Computed values

Q: What does HSE06 on r2SCAN geometries give for an H atom (neighbours In at 1.86 Å (which has 5 O), In at 2.12 Å (5 O); nearest O at 2.44 and 2.62 Å) at interstitial H (charge -1; as H on metal; nearest metals In at 1.9 Å, In at 2.1 Å, In at 3.0 Å, Zn at 3.3 Å and Ga at 3.6 Å) in non-crystalline In–Ga–Zn oxide with [In]:[Ga]:[Zn] = 4:2:3 (remark: such values missed their lab check, which had only other elements; a learned potential made the glass; usually not the lowest form at this charge)?
A: The ²H C_Q is 0.034 MHz and the EFG asymmetry parameter η is 0.85.

Task: estimate the DFT-r2SCAN result for an H atom (neighbours In at 1.83 Å (which has 5 O), In at 2.18 Å (5 O), In at 2.44 Å (5 O); nearest O at 2.65 and 2.69 Å) at an O vacancy holding one H (charge +1; as H on metal; the missing O was bonded to 3 In and 1 Zn; nearest metals In at 1.9 Å, In at 2.2 Å, In at 2.3 Å, Ga at 3.5 Å and Zn at 3.5 Å) in non-crystalline In–Ga–Zn oxide with [In]:[Ga]:[Zn] = 2:1:1 (remark: such values missed their lab check, which had only other elements; a learned potential made the glass; includes a lasting rearrangement of the glass).
Answer: ²H C_Q 0.034 MHz and EFG asymmetry parameter η 0.56

Q: What does DFT-r2SCAN give for an H atom (neighbours Ga at 1.57 Å (which has 3 O), Zn at 1.77 Å (4 O); nearest O at 2.30 and 2.52 Å; H at 2.03 Å) at an O vacancy holding two H (charge 0; as two H on metals; the missing O was bonded to 3 Ga; nearest metals Ga at 1.8 Å, Ga at 2.0 Å, Ga at 2.4 Å, Ga at 2.8 Å and Zn at 3.2 Å) in non-crystalline In–Ga–Zn oxide with [In]:[Ga]:[Zn] = 1:4:1 (remark: such values missed their lab check, which had only other elements; a learned potential made the glass)?
A: The ²H C_Q is 0.097 MHz and the EFG asymmetry parameter η is 0.13.

Q: What does HSE06 on r2SCAN geometries give for an H atom (of a hydroxyl; nearest O at 0.966 and 2.37 Å; its O has Ga at 1.81 Å (which has 4 O), Zn at 1.98 Å (4 O)) at interstitial H (charge +1; as a hydroxyl; nearest metals Ga at 2.4 Å, Zn at 2.6 Å, Ga at 3.2 Å, In at 3.2 Å and Ga at 3.4 Å) in InGaZnO4 in a low-density amorphous state at 4.75 g/cm³ (remark: such values missed their lab check, which had only other elements; a learned potential made the glass; includes a lasting rearrangement of the glass)?
A: The ²H C_Q is 0.296 MHz and the EFG asymmetry parameter η is 0.08.

Q: What does DFT-r2SCAN give for an H atom (of a hydroxyl; nearest O at 0.983 and 1.77 Å; its O has In at 2.10 Å (which has 4 O), In at 2.21 Å (6 O)) at interstitial H (charge -1; as a hydroxyl; nearest metals In at 2.6 Å, In at 2.8 Å, In at 2.8 Å, In at 2.9 Å and Ga at 3.0 Å) in a-In-Ga-O (cation ratio In:Ga = 3:1) (remark: such values missed their lab check, which had only other elements; a learned potential made the glass; the structure isn't a minimum in HSE06; it may ionize in a larger cell; metals trap two of the electrons, and in HSE06 such forms are almost never as stable as charge +1; includes a lasting rearrangement of the glass)?
A: The ²H C_Q is 0.236 MHz and the EFG asymmetry parameter η is 0.06.

Q: What does DFT-r2SCAN give for an H atom (of a hydroxyl; nearest O at 0.967 and 2.35 Å; its O has Zn at 2.03 Å (which has 5 O), In at 2.11 Å (6 O), Zn at 2.23 Å (6 O)) at interstitial H (charge +1; as a hydroxyl; nearest metals Zn at 2.4 Å, In at 2.4 Å, Zn at 2.5 Å, Zn at 2.7 Å and Zn at 2.7 Å) in non-crystalline In–Ga–Zn oxide with [In]:[Ga]:[Zn] = 1:3:2 (remark: such values missed their lab check, which had only other elements; a learned potential made the glass)?
A: The ²H C_Q is 0.297 MHz and the EFG asymmetry parameter η is 0.05.

Task: estimate the HSE06 on r2SCAN geometries result for an H atom (neighbours Ga at 1.66 Å (which has 3 O), In at 2.08 Å (5 O); nearest O at 2.67 and 2.81 Å) at an O vacancy holding one H (charge -1; as H on metal; the missing O was bonded to 1 In and 2 Ga; nearest metals Ga at 1.9 Å, Ga at 2.1 Å, In at 2.2 Å, In at 3.5 Å and Ga at 3.7 Å) in a-In-Ga-O (cation ratio In:Ga = 1:1) (remark: such values missed their lab check, which had only other elements; a learned potential made the glass; metals trap two of the electrons, and in HSE06 such forms are almost never as stable as charge +1).
Answer: ²H C_Q 0.073 MHz and EFG asymmetry parameter η 0.12

Q: What does DFT-r2SCAN give for an H atom (neighbours Zn at 1.58 Å (which has 3 O), In at 2.14 Å (5 O); nearest O at 2.38 and 2.67 Å) at an O vacancy holding one H (charge -1; as H on metal; the missing O was bonded to 1 In and 2 Zn; nearest metals Zn at 1.6 Å, Zn at 1.9 Å, In at 2.0 Å, Zn at 3.0 Å and Zn at 3.1 Å) in amorphous In-Ga-Zn oxide (In:Ga:Zn = 1:1:2) (remark: such values missed their lab check, which had only other elements; a learned potential made the glass; it may ionize in a larger cell; metals trap two of the electrons, and in HSE06 such forms are almost never as stable as charge +1)?
A: The ²H C_Q is 0.075 MHz and the EFG asymmetry parameter η is 0.06.

Task: estimate the LAK on r2SCAN geometries result for an H atom (of a hydroxyl; nearest O at 0.969 and 2.30 Å; its O has Zn at 1.95 Å (which has 5 O), Ga at 1.96 Å (5 O)) at interstitial H (charge -1; as a hydroxyl; nearest metals Zn at 2.4 Å, Ga at 2.4 Å, Ga at 2.9 Å, Ga at 3.1 Å and Ga at 3.6 Å) in a-Ga-Zn-O (cation ratio Ga:Zn = 5:1) (remark: such values missed their lab check, which had only other elements; a learned potential made the glass; metals trap two of the electrons, and in HSE06 such forms are almost never as stable as charge +1; includes a lasting rearrangement of the glass).
Answer: ²H C_Q 0.286 MHz and EFG asymmetry parameter η 0.09

Q: What does LAK on r2SCAN geometries give for an H atom (of a hydroxyl; nearest O at 0.982 and 1.79 Å; its O has Zn at 2.07 Å (which has 5 O), Zn at 2.24 Å (4 O), In at 2.27 Å (6 O)) at interstitial H (charge -1; as a hydroxyl; nearest metals Zn at 2.3 Å, Zn at 2.4 Å, Ga at 2.5 Å, Ga at 2.6 Å and In at 2.6 Å) in non-crystalline In–Ga–Zn oxide with [In]:[Ga]:[Zn] = 3:1:1 (remark: such values missed their lab check, which had only other elements; a learned potential made the glass; it may ionize in a larger cell; metals trap two of the electrons, and in HSE06 such forms are almost never as stable as charge +1)?
A: The ²H C_Q is 0.237 MHz and the EFG asymmetry parameter η is 0.06.

Task: estimate the DFT-r2SCAN result for an H atom (neighbours Zn at 1.75 Å (which has 4 O), In at 1.89 Å (5 O); nearest O at 2.52 and 2.62 Å) at an O vacancy holding two H (charge 0; as two H on metals; the missing O was bonded to 2 In and 1 Ga; nearest metals Ga at 1.8 Å, In at 2.1 Å, Zn at 3.0 Å, In at 3.2 Å and Zn at 3.4 Å) in non-crystalline In–Ga–Zn oxide with [In]:[Ga]:[Zn] = 5:1:6 (remark: such values missed their lab check, which had only other elements; a learned potential made the glass; includes a lasting rearrangement of the glass).
Answer: ²H C_Q 0.041 MHz and EFG asymmetry parameter η 0.78

Task: estimate the HSE06 on r2SCAN geometries result for an H atom (of a hydroxyl; nearest O at 0.977 and 2.25 Å; its O has Zn at 2.05 Å (which has 4 O), In at 2.11 Å (4 O)) at an O vacancy holding two H (charge +2; as one H on metal and a hydroxyl; the missing O was bonded to 4 In; nearest metals In at 1.9 Å, In at 2.2 Å, In at 2.3 Å, In at 2.3 Å and Zn at 3.5 Å) in a-In-Zn-O (cation ratio In:Zn = 1:1) (remark: such values missed their lab check, which had only other elements; a learned potential made the glass).
Answer: ²H C_Q 0.265 MHz and EFG asymmetry parameter η 0.04

Q: What does LAK on r2SCAN geometries give for an H atom (of a hydroxyl; nearest O at 0.997 and 1.69 Å; its O has Ga at 1.83 Å (which has 4 O), Zn at 2.03 Å (4 O)) at interstitial H (charge -1; as a hydroxyl; nearest metals Zn at 2.3 Å, Ga at 2.3 Å, Ga at 2.5 Å, Ga at 3.2 Å and Zn at 3.3 Å) in amorphous Ga-Zn oxide (Ga:Zn = 1:1) (remark: such values missed their lab check, which had only other elements; a learned potential made the glass; it may ionize in a larger cell; metals trap two of the electrons, and in HSE06 such forms are almost never as stable as charge +1; includes a lasting rearrangement of the glass)?
A: The ²H C_Q is 0.196 MHz and the EFG asymmetry parameter η is 0.17.

Task: estimate the DFT-r2SCAN result for an H atom (neighbours In at 1.80 Å (which has 4 O), In at 1.90 Å (5 O); nearest O at 2.52 and 2.71 Å) at an O vacancy holding two H (charge 0; as two H on metals; the missing O was bonded to 3 In; nearest metals In at 2.0 Å, In at 2.3 Å, In at 2.8 Å, Zn at 3.5 Å and Zn at 3.6 Å) in amorphous In-Zn oxide (In:Zn = 1:5) (remark: such values missed their lab check, which had only other elements; a learned potential made the glass).
Answer: ²H C_Q 0.085 MHz and EFG asymmetry parameter η 0.05

Task: estimate the DFT-r2SCAN result for an H atom (of a hydroxyl; nearest O at 1.004 and 1.61 Å; its O has In at 2.27 Å (which has 6 O), In at 2.32 Å (6 O), In at 2.44 Å (5 O)) at interstitial H (charge -1; as a hydroxyl; nearest metals Ga at 2.5 Å, In at 2.5 Å, In at 2.6 Å, In at 2.7 Å and Zn at 2.8 Å) in non-crystalline In–Ga–Zn oxide with [In]:[Ga]:[Zn] = 1:1:4 (remark: such values missed their lab check, which had only other elements; a learned potential made the glass; it may ionize in a larger cell; metals trap two of the electrons, and in HSE06 such forms are almost never as stable as charge +1; includes a lasting rearrangement of the glass).
Answer: ²H C_Q 0.179 MHz and EFG asymmetry parameter η 0.09

Task: estimate the HSE06 on r2SCAN geometries result for an H atom (neighbours Ga at 1.65 Å (which has 3 O), Zn at 1.94 Å (3 O); nearest O at 2.65 and 2.81 Å) at an O vacancy holding one H (charge +1; as H on metal; the missing O was bonded to 2 Ga and 2 Zn; nearest metals Ga at 1.9 Å, Zn at 2.1 Å, Zn at 2.5 Å, Ga at 3.0 Å and Zn at 3.1 Å) in non-crystalline In–Ga–Zn oxide with [In]:[Ga]:[Zn] = 1:3:6 (remark: such values missed their lab check, which had only other elements; a learned potential made the glass).
Answer: ²H C_Q 0.048 MHz and EFG asymmetry parameter η 0.59

Q: What does DFT-r2SCAN give for an H atom (of a hydroxyl; nearest O at 0.979 and 1.99 Å; its O has Ga at 1.93 Å (which has 4 O), Zn at 2.12 Å (4 O), Zn at 2.37 Å (3 O)) at interstitial H (charge -1; as a hydroxyl; nearest metals Zn at 2.3 Å, Zn at 2.4 Å, Ga at 2.5 Å, Zn at 2.5 Å and Zn at 2.6 Å) in a-Ga-Zn-O (cation ratio Ga:Zn = 1:5) (remark: such values missed their lab check, which had only other elements; a learned potential made the glass; it may ionize in a larger cell; metals trap two of the electrons, and in HSE06 such forms are almost never as stable as charge +1; includes a lasting rearrangement of the glass)?
A: The ²H C_Q is 0.250 MHz and the EFG asymmetry parameter η is 0.02.

Task: estimate the LAK on r2SCAN geometries result for an H atom (neighbours In at 1.89 Å (which has 4 O), In at 1.93 Å (5 O); nearest O at 2.55 and 2.57 Å; H at 2.07 Å) at an O vacancy holding two H (charge 0; as two H on metals; the missing O was bonded to 2 In, 1 Ga and 1 Zn; nearest metals Ga at 2.2 Å, Zn at 2.2 Å, In at 2.2 Å, In at 2.3 Å and In at 3.6 Å) in non-crystalline In–Ga–Zn oxide with [In]:[Ga]:[Zn] = 10:1:1 (remark: such values missed their lab check, which had only other elements; a learned potential made the glass).
Answer: ²H C_Q 0.042 MHz and EFG asymmetry parameter η 0.64

Task: estimate the HSE06 on r2SCAN geometries result for an H atom (neighbours Zn at 1.65 Å (which has 3 O), In at 2.03 Å (5 O); nearest O at 2.57 and 2.77 Å) at interstitial H (charge -1; as H on metal; nearest metals Zn at 1.6 Å, In at 2.0 Å, In at 3.3 Å, Ga at 3.4 Å and In at 3.6 Å) in non-crystalline In–Ga–Zn oxide with [In]:[Ga]:[Zn] = 2:2:1 (remark: such values missed their lab check, which had only other elements; a learned potential made the glass; usually not the lowest form at this charge; includes a lasting rearrangement of the glass).
Answer: ²H C_Q 0.068 MHz and EFG asymmetry parameter η 0.16

Q: What does HSE06 on r2SCAN geometries give for an H atom (neighbours Zn at 1.74 Å (which has 4 O), In at 1.89 Å (4 O); nearest O at 2.73 and 2.82 Å) at an O vacancy holding one H (charge +1; as H on metal; the missing O was bonded to 2 In and 2 Zn; nearest metals In at 2.1 Å, Zn at 2.2 Å, Zn at 2.6 Å, In at 2.6 Å and Zn at 3.3 Å) in amorphous In-Zn oxide (In:Zn = 2:1) (remark: such values missed their lab check, which had only other elements; a learned potential made the glass)?
A: The ²H C_Q is 0.065 MHz and the EFG asymmetry parameter η is 0.16.

Q: What does LAK on r2SCAN geometries give for an H atom (of a hydroxyl; nearest O at 0.966 and 2.13 Å; its O has Zn at 1.96 Å (which has 4 O), In at 2.13 Å (6 O)) at interstitial H (charge -1; as a hydroxyl; nearest metals Zn at 2.4 Å, In at 2.5 Å, Zn at 2.6 Å, In at 2.6 Å and Zn at 2.8 Å) in a-In-Zn-O (cation ratio In:Zn = 1:3) (remark: such values missed their lab check, which had only other elements; a learned potential made the glass; metals trap two of the electrons, and in HSE06 such forms are almost never as stable as charge +1; includes a lasting rearrangement of the glass)?
A: The ²H C_Q is 0.295 MHz and the EFG asymmetry parameter η is 0.06.

Q: What does HSE06 on r2SCAN geometries give for an H atom (neighbours In at 1.79 Å (which has 4 O), In at 2.16 Å (5 O), In at 2.44 Å (3 O); nearest O at 2.60 and 2.72 Å) at an O vacancy holding one H (charge -1; as H on metal; the missing O was bonded to 4 In; nearest metals In at 1.9 Å, In at 2.2 Å, In at 2.3 Å, In at 2.7 Å and Zn at 2.9 Å) in amorphous In-Zn oxide (In:Zn = 1:2) (remark: such values missed their lab check, which had only other elements; a learned potential made the glass; it may ionize in a larger cell; metals trap two of the electrons, and in HSE06 such forms are almost never as stable as charge +1)?
A: The ²H C_Q is 0.061 MHz and the EFG asymmetry parameter η is 0.19.

Task: estimate the HSE06 on r2SCAN geometries result for an H atom (of a hydroxyl; nearest O at 0.980 and 2.24 Å; its O has In at 2.19 Å (which has 6 O), In at 2.23 Å (6 O), In at 2.40 Å (5 O)) at interstitial H (charge +1; as a hydroxyl; nearest metals In at 2.6 Å, In at 2.6 Å, In at 2.9 Å, In at 3.2 Å and Ga at 3.4 Å) in amorphous In-Ga oxide (In:Ga = 2:1) (remark: such values missed their lab check, which had only other elements; a learned potential made the glass).
Answer: ²H C_Q 0.259 MHz and EFG asymmetry parameter η 0.04

Task: estimate the HSE06 on r2SCAN geometries result for an H atom (neighbours Ga at 1.72 Å (which has 5 O), Ga at 1.75 Å (4 O); nearest O at 2.35 and 2.43 Å) at interstitial H (charge -1; as H on metal; nearest metals Ga at 1.7 Å, Ga at 1.8 Å, Ga at 2.6 Å, Ga at 3.2 Å and Ga at 3.4 Å) in Ga2O3 (amorphous) (remark: such values missed their lab check, which had only other elements; a learned potential made the glass; usually not the lowest form at this charge).
Answer: ²H C_Q -0.045 MHz and EFG asymmetry parameter η 0.85